Calculated properties

overall reaction MoCl5(g) + (5/6) Al(CH3)3(g) → Mo(s) + (5/6) AlCl3(g) + (5/2) CH3Cl(g); CCSD(T) with measured sublimation enthalpies; reaction enthalpy ΔH at T = 298 K -2.86 eV
reaction Cu(acac)2(g) + 3 Al(C2H5)3(g) → CuAl(s) + 2 Al(C2H5)2(acac)(g) + 5 C2H4(g) + 5/2 H2(g), acac: acetylacetonate; ωB97M-V with measured sublimation enthalpies and rev-vdW-DF2's formation energy of the solid (remark: this method missed its lab check); reaction enthalpy ΔH at T = 298 K -1.49 eV
reaction 3 WO2Cl2(g) + 2 CH3CH2I(g) → W(s) + 2 WOCl3(g) + 4 CO(g) + 4 H2(g) + 2 HI(g); CCSD(T) with measured sublimation enthalpies; reaction enthalpy ΔH at T = 298 K 7.77 eV
reaction Ir(hfac)(CO)2(g) + 4 H2O(g) → Ir(s) + CF3CHO(g) + 2 CO2(g) + 3 CO(g) + 5/2 H2(g) + 3 HF(g), hfac: hexafluoroacetylacetonate; CCSD(T) with measured sublimation enthalpies; reaction enthalpy ΔH at T = 298 K 1.61 eV
reaction TiCpCl3(g) + 7/6 Si3H8(g) → TiSi2(s) + 3/2 SiCl2(g) + 5/2 C2H2(g) + 14/3 H2(g); ωB97M(2) with measured sublimation enthalpies and rev-vdW-DF2's formation energy of the solid (remark: the same calculation in ωB97M-V missed its lab check); reaction enthalpy ΔH at T = 298 K 6.65 eV
the reaction Ni(Me-amd)2(g) → Ni(s) + 2 CH3CHNCH3(g) + 2 HCN(g) + H2(g), Me-amd: N,N'-dimethylacetamidinate; CCSD(T) with measured sublimation enthalpies; reaction enthalpy ΔH at T = 298 K 2.19 eV